Calculated properties

scandium orthoniobate (P2₁, #4), neutral O vacancy (next to 1 Nb), 24-atom cell by GGA-PBE (remark: doubtful) => highest spin magnetic moment among all atomic sites 0.593 μB